DFT results

r²SCAN+rVV10 predicts that rhombohedral MnCr3Se8 (manganese chromium selenide) (space group R-3m, No. 166) has an average volume per atom of 21.0 Å^3/atom. r2SCAN gives tetragonal CrAlP (chromium aluminum phosphide) (space group I4mm, No. 107) a computed band-gap energy of 0.14 eV.